compound & case & method & remark & result \\
\hline
bilayer ZnCl₂ of CdI₂ type with parallel layers in AbC/AbC stacking & sites lettered from the bottom, anions in capitals & rev-vdW-DF2 with spin-orbit coupling & not checked against measurements & E_VBM(Γ) − E_vac (top side) -7.918 eV; layer-resolved VBM weight (layer 1, numbered bottom to top) 50 %; layer-resolved VBM weight (layer 2, numbered bottom to top) 50 %; Γ-valley conduction band edge Ec relative to the vacuum level on the upper side -3.682 eV; CBM weight on layer 1 from the bottom 50 %; CBM weight on layer 2 from the bottom 50 % \\
monolayer AgLaP₂Se₆ with a CuInP₂S₆-type structure & relaxed from a polar start, dipole pointing down & r2SCAN+rVV10 & not checked against measurements; another form is lower than the polar one & valence band maximum relative to the vacuum above (at M) -6.163 eV; CB edge position (K point) vs. top vacuum level -4.031 eV \\
ZrSSe (Se-Zr-S upward) stacked on GaSe in the AbbA BcA configuration & sites lettered from the bottom, anions in capitals, strained to a common lattice & HSE06 on r2SCAN+rVV10 geometries & not checked against measurements & E_VBM − E_vac (top-side vacuum, k at 0.18 of Γ→K) -6.178 eV; layer-resolved VBM weight (layer 1, numbered bottom to top) 86 %; layer-resolved VBM weight (layer 2, numbered bottom to top) 14 %; CBM energy at the M point referenced to the top-surface vacuum level -4.958 eV; CBM weight on layer 1 from the bottom 0.00 %; CBM weight on layer 2 from the bottom 100 % \\
a 4-layer stack of GaS in AbbA BaaB AccA CaaC stacking & sites lettered from the bottom, anions in capitals & DFT (LDA) & not checked against measurements & absolute VBM position (referenced to the vacuum above) -5.832 eV; CBM energy referenced to the top-surface vacuum level -4.217 eV \\
bilayer heterojunction with a PtS₂ top layer and a polar CuGaP₂Se₆ bottom layer & √3×√3 on 1×1 cells, rotated by 30°, the polar layer strained to fit, the polar layer's dipole away from PtS2, which lies on its side without the Cu & r2SCAN+rVV10 & not checked against measurements; the polarity is only the starting one, as the polar layer doesn't keep both & valence-band maximum (VBM) referenced to the upper vacuum level, at the zone-folded K point of the supercell -5.410 eV; layer-resolved VBM weight (layer 1, numbered bottom to top) 99 %; layer-resolved VBM weight (layer 2, numbered bottom to top) 1 %; conduction band minimum relative to the vacuum above (at 0.67 of the way from Γ to K in the supercell's folded zone) -4.632 eV; CBM weight on layer 1 from the bottom 5 %; CBM weight on layer 2 from the bottom 95 % \\
bilayer of H-MoSeTe (Se-Mo-Te from the bottom) on H-MoSeTe (Te-Mo-Se from the bottom) in AbA BcB stacking & sites lettered from the bottom, anions in capitals & rev-vdW-DF2 & not checked against measurements & absolute VBM position (referenced to the vacuum above) -4.396 eV; CBM energy referenced to the top-surface vacuum level -3.797 eV \\
bilayer of GaSe-type GaInS2 (S-In-Ga-S from the bottom) on SnS2 in AbC BccB stacking & sites lettered from the bottom, anions in capitals, strained to a common lattice & rev-vdW-DF2 with spin-orbit coupling & not checked against measurements & E_VBM − E_vac (top-side vacuum, k at 0.28 of Γ→K) -6.257 eV; layer-resolved VBM weight (layer 1, numbered bottom to top) 18 %; layer-resolved VBM weight (layer 2, numbered bottom to top) 82 %; CBM energy at the M point referenced to the top-surface vacuum level -5.134 eV; CBM weight on layer 1 from the bottom 97 %; CBM weight on layer 2 from the bottom 3 % \\
Janus monolayer Sn₂STe of SnS type with Sn–S in the top sublayer and Sn–Te in the bottom sublayer & relaxed from a polar start & r2SCAN+rVV10 & not checked against measurements & valence band top relative to E_vac above the layer, at k = 0.82 kX on Γ–X -4.350 eV; E_CBM(0.89 Γ→Y) − E_vac (top side) -3.291 eV \\
parallel-stacked bilayer WSi₂N₄ (AbBcBbA BcCaCcB) & at -4% biaxial strain, sites lettered from the bottom, anions in capitals & HSE06 on r2SCAN+rVV10 geometries & not checked against measurements & valence band edge Ev(K) relative to the vacuum above the top surface -5.991 eV; layer-resolved VBM weight (layer 1, numbered bottom to top) 100 %; layer-resolved VBM weight (layer 2, numbered bottom to top) 0.00 %; CBM energy at the M point referenced to the top-surface vacuum level -2.534 eV; CBM weight on layer 1 from the bottom 10 %; CBM weight on layer 2 from the bottom 90 % \\
PtSe₂-supported SnSSe layer (Se-Sn-S bottom to top) in AbC BcA registry & sites lettered from the bottom, anions in capitals, strained to a common lattice & DFT (LDA) & not checked against measurements & absolute VBM position (referenced to the vacuum above) -5.892 eV; CBM energy referenced to the top-surface vacuum level -5.555 eV \\
Janus monolayer SnSiS₂ of SnS type with Si–S in the top sublayer and Sn–S in the bottom sublayer & relaxed from a polar start & DFT (LDA) & not checked against measurements; another form is lower than the polar one & absolute VBM position (referenced to the vacuum above) -5.364 eV; CBM energy referenced to the top-surface vacuum level -4.629 eV \\
ZrS₂-supported HfSSe layer (Se-Hf-S upward) in AbC BaC registry & sites lettered from the bottom, anions in capitals, strained to a common lattice & HSE06 on r2SCAN+rVV10 geometries & not checked against measurements & E_VBM(Γ) − E_vac (top side) -6.337 eV; layer-resolved VBM weight (layer 1, numbered bottom to top) 0.00 %; layer-resolved VBM weight (layer 2, numbered bottom to top) 100 %; CBM energy at the M point referenced to the top-surface vacuum level -5.082 eV; CBM weight on layer 1 from the bottom 97 %; CBM weight on layer 2 from the bottom 3 % \\
a bilayer of GaSe-type GaInS2 (S-In-Ga-S from the bottom) on SnSe2 in AbC AccA stacking & sites lettered from the bottom, anions in capitals, strained to a common lattice & DFT (LDA) & not checked against measurements & absolute VBM position (referenced to the vacuum above) -5.636 eV; CBM energy referenced to the top-surface vacuum level -5.031 eV \\
a CuInP2S6-type monolayer of CuInP2Se6 & at +4% biaxial strain, relaxed from a polar start, dipole pointing up & DFT-r2SCAN & not checked against measurements & absolute VBM position (referenced to the vacuum above) -5.803 eV; CBM energy referenced to the top-surface vacuum level -4.818 eV \\
antiparallel bilayer MgI₂ with AbC AcB stacking & sites lettered from the bottom, anions in capitals & rev-vdW-DF2 & not checked against measurements & absolute VBM position (referenced to the vacuum above) -6.523 eV; CBM energy referenced to the top-surface vacuum level -3.020 eV \\
a 6-layer stack of MoS2 in AbA CaC AbA CaC AbA BcB stacking & sites lettered from the bottom, anions in capitals & DFT (LDA) & not checked against measurements & absolute VBM position (referenced to the vacuum above) -5.511 eV; CBM energy referenced to the top-surface vacuum level -4.734 eV \\